Computed values

r2SCAN+U gives LiCr₂F₆ (P1) an atomic volume of 11.8 Å³/atom. r2SCAN+D4 predicts that As4O4F12 (P-1) has an atomic volume of 13.2 Å³/atom.